DFT results

DFT (PBEsol) gives Re-doped Σ9 (114)[11̄0] symmetric tilt grain boundary in bcc Mo (one solute per 0.84 nm² of boundary area) (remark: the same calculation in r2SCAN missed its lab check) a minimum segregation energy over all sites, relative to a substitutional site in bulk Mo (negative if bound) of -0.53 eV. DFT (r2SCAN) gives the F atom at the Mo/Ta coincidence interface with Mo(110) ∥ bcc Ta(110) (substituting on the most open Mo site, one solute atom per 0.63 nm², matched at 9:8 surface cells, rotated by 19.5°, Ta strained by 1.1% and 1.1%) (remark: not checked against measurements; an idealized interface, with no sites tried inside the Ta; an atom of the conductor has entered the other material; a lower, rearranged form isn't counted; the solute relaxes over 1 Å off that site) an E_seg relative to a substitutional site in bulk Mo (negative if bound) of -2.12 eV. DFT (r2SCAN) gives zirconium at the coincidence-lattice interface of molybdenum (110) with the oxygen-terminated (0001) face of α-quartz SiO₂ (solute occupying the most compressed Mo site, one per 1.19 nm², surface cells matched 17:6, rotated by 4.7°, SiO₂ strained -0.9% and -4.3%) (remark: not checked against measurements; an idealized interface, with no sites tried inside the SiO2; the partner has distorted) an E_seg relative to a substitutional site in bulk Mo (negative if bound) of -1.88 eV. RPBE predicts that Re at the coincidence interface of Mo(110) with Ru(0001) (one solute atom per 1.05 nm², matched at 15:16 surface cells, rotated by 24.7°, Ru strained by 3% and 0.9%) (remark: not checked against measurements; an idealized interface, with no sites tried inside the Ru) has a minimum segregation energy over all sites, relative to a substitutional site in bulk Mo (negative if bound) of -0.12 eV. RPBE predicts that Al at the Mo/TiN coincidence phase boundary, (110) plane of Mo against the Ti-terminated (111) plane of TiN (interfacial solute density of one atom per 0.98 nm², 14:13 surface cells in coincidence at 0.8°, TiN side strained by 0.2% and -2.7%) (remark: not checked against measurements; an idealized interface, with no sites tried inside the TiN) has a minimum segregation energy over all sites, relative to a substitutional site in bulk Mo (negative if bound) of -0.12 eV. DFT (r2SCAN) gives Cl segregant at the N-terminated Mo(110)/WC-type TaN(0001) coincidence interface (solute occupying the most compressed Mo site, one per 1.05 nm², surface cells matched 15:14, rotated by 0.4°, TaN strained 1.4% and -0.7%) (remark: not checked against measurements; an idealized interface, with no sites tried inside the TaN) an E_seg relative to a substitutional site in bulk Mo (negative if bound) of -0.71 eV. DFT (r2SCAN) gives Zn at the coincidence interface of Mo(110) with Al-terminated α-Al2O3(0001) (one solute atom per 0.77 nm², matched at 11:4 surface cells, rotated by 7.1°, Al2O3 strained by 2.4% and -3.9%) (remark: not checked against measurements; an idealized interface, with no sites tried inside the Al2O3; the cell's two interfaces act on each other across the thin layer) a minimum segregation energy over all sites, relative to a substitutional site in bulk Mo (negative if bound) of -1.21 eV.